Calculated properties

When a cobalt-on-titanium substitution in antiferrodistortive strontium titanium trioxide (charge -1, spin 2, about C1 symmetry, nucleus: Ti with 6 O at 1.84 to 2.04 Å, 3.87 Å from the atom with the most spin, mean of 3 alike) is calculated with DD-PBE0 on HSE06 geometries (remark: hardly checked against measurements for such a metal; the ground state is unsure; some of the distortion may be the host's own), the ⁴⁷Ti isotropic hyperfine coupling constant is -1.74 MHz and the ⁴⁷Ti anisotropic hyperfine coupling b (A∥ = a + 2b) is -0.29 MHz.